Compound, Space group, Theory, Result
AgBC4N4, "P-43m, #215", r2SCAN, average Bader volume per Ag atom 23.4 Å3; average Bader volume per B atom 2.0 Å3; average Bader volume per C atom 12.9 Å3; average Bader volume per N atom 23.8 Å3
Ru2ZnAl3, P4/mmm, r2SCAN, average Bader volume per Ru atom 23.3 Å3; average Bader volume per Zn atom 15.8 Å3; average Bader volume per Al atom 6.5 Å3
In2CrF5, "C2/m, #12", r2SCAN+U+rVV10, average Bader volume per In atom 27.4 Å3; average Bader volume per Cr atom 7.5 Å3; average Bader volume per F atom 14.1 Å3
CsV3F9, "P6/mmm, #191", r2SCAN+U, average Bader volume per Cs atom 34.7 Å3; average Bader volume per V atom 8.5 Å3; average Bader volume per F atom 14.7 Å3
Sr2ZrIrO6, I4/m, r2SCAN, average Bader volume per Sr atom 16.2 Å3; average Bader volume per Zr atom 9.7 Å3; average Bader volume per Ir atom 11.8 Å3; average Bader volume per O atom 12.8 Å3
ZrMo2Mn9, "Cm, #8", r2SCAN, average Bader volume per Zr atom 14.9 Å3; average Bader volume per Mo atom 17.2 Å3; average Bader volume per Mn atom 13.4 Å3
Y3Cu2Al9, "Immm, #71", r2SCAN, average Bader volume per Y atom 16.3 Å3; average Bader volume per Cu atom 21.3 Å3; average Bader volume per Al atom 18.3 Å3
SrIrGeSi2, "I4mm, #107", r2SCAN, average Bader volume per Sr atom 17.1 Å3; average Bader volume per Ir atom 26.1 Å3; average Bader volume per Ge atom 20.4 Å3; average Bader volume per Si atom 15.3 Å3
Mo4AlGeC2, "P-6m2, #187", r2SCAN, average Bader volume per Mo atom 14.5 Å3; average Bader volume per Al atom 13.2 Å3; average Bader volume per Ge atom 16.8 Å3; average Bader volume per C atom 9.2 Å3
MgFeRhIr, "F-43m, #216", r2SCAN, average Bader volume per Mg atom 4.7 Å3; average Bader volume per Fe atom 10.4 Å3; average Bader volume per Rh atom 18.5 Å3; average Bader volume per Ir atom 22.0 Å3
BaCaCoO4, P21/m, r2SCAN+U, average Bader volume per Ba atom 24.8 Å3; average Bader volume per Ca atom 12.1 Å3; average Bader volume per Co atom 8.6 Å3; average Bader volume per O atom 16.4 Å3
Rb3Cd2Br7, I4/mmm, r2SCAN+rVV10, average Bader volume per Rb atom 30.3 Å3; average Bader volume per Cd atom 16.4 Å3; average Bader volume per Br atom 39.5 Å3
TaCr2, "P6_3/mmc, #194", r2SCAN, average Bader volume per Ta atom 15.3 Å3; average Bader volume per Cr atom 12.9 Å3
Eu2SiO4, P21/c, r2SCAN, average Bader volume per Eu atom 17.8 Å3; average Bader volume per Si atom 2.8 Å3; average Bader volume per O atom 14.6 Å3
ScHfSi4, "Amm2, #38", r2SCAN, average Bader volume per Sc atom 10.5 Å3; average Bader volume per Hf atom 13.6 Å3; average Bader volume per Si atom 18.7 Å3
SrCuOSe, "P6_3mc, #186", r2SCAN, average Bader volume per Sr atom 18.1 Å3; average Bader volume per Cu atom 14.0 Å3; average Bader volume per O atom 17.0 Å3; average Bader volume per Se atom 30.1 Å3
MnIn5, "I4/mcm, #140", r2SCAN, average Bader volume per Mn atom 15.9 Å3; average Bader volume per In atom 25.8 Å3
L12 TiPt3, -, r2SCAN, average Bader volume per Ti atom 8.8 Å3; average Bader volume per Pt atom 17.1 Å3
La2MgAl3, R-3m, r2SCAN, average Bader volume per La atom 25.1 Å3; average Bader volume per Mg atom 7.8 Å3; average Bader volume per Al atom 27.7 Å3
Rh2ZrSn, "I4/mmm, #139", r2SCAN, average Bader volume per Rh atom 18.7 Å3; average Bader volume per Zr atom 12.8 Å3; average Bader volume per Sn atom 17.5 Å3
TiMnRhSi, "F-43m, #216", r2SCAN, average Bader volume per Ti atom 8.7 Å3; average Bader volume per Mn atom 11.9 Å3; average Bader volume per Rh atom 17.0 Å3; average Bader volume per Si atom 12.7 Å3
MnS2O6F2, "P-3, #147", r2SCAN+U+rVV10, average Bader volume per Mn atom 9.8 Å3; average Bader volume per S atom 3.6 Å3; average Bader volume per O atom 16.2 Å3; average Bader volume per F atom 15.0 Å3
Ba3Ta2O7, "Cmmm, #65", r2SCAN+rVV10, average Bader volume per Ba atom 34.2 Å3; average Bader volume per Ta atom 9.4 Å3; average Bader volume per O atom 14.0 Å3
Sc8C2N3, "C2/m, #12", r2SCAN, average Bader volume per Sc atom 11.9 Å3; average Bader volume per C atom 17.9 Å3; average Bader volume per N atom 15.2 Å3
Zr2CuAl5, Pbam, r2SCAN, average Bader volume per Zr atom 16.0 Å3; average Bader volume per Cu atom 17.7 Å3; average Bader volume per Al atom 16.6 Å3
Na3TlCe2Se6, "C2/m, #12", r2SCAN+rVV10, average Bader volume per Na atom 9.7 Å3; average Bader volume per Tl atom 23.5 Å3; average Bader volume per Ce atom 20.5 Å3; average Bader volume per Se atom 37.5 Å3
Ti4Co5Ni, P4/mmm, r2SCAN, average Bader volume per Ti atom 9.7 Å3; average Bader volume per Co atom 15.4 Å3; average Bader volume per Ni atom 12.2 Å3
MnNi5, "P4/mmm, #123", r2SCAN, average Bader volume per Mn atom 10.6 Å3; average Bader volume per Ni atom 11.0 Å3
SrAu5In, "I-4m2, #119", r2SCAN, average Bader volume per Sr atom 17.5 Å3; average Bader volume per Au atom 22.2 Å3; average Bader volume per In atom 16.7 Å3
LuMo6Se8, R-3, r2SCAN, average Bader volume per Lu atom 15.7 Å3; average Bader volume per Mo atom 14.1 Å3; average Bader volume per Se atom 25.6 Å3
ordered Zr0.25Ti0.75Sb, "R3, #146", r2SCAN, average Bader volume per Zr atom 15.7 Å3; average Bader volume per Ti atom 12.6 Å3; average Bader volume per Sb atom 27.6 Å3
MoMnGaC, P-6m2, r2SCAN, average Bader volume per Mo atom 13.7 Å3; average Bader volume per Mn atom 10.0 Å3; average Bader volume per Ga atom 16.3 Å3; average Bader volume per C atom 9.4 Å3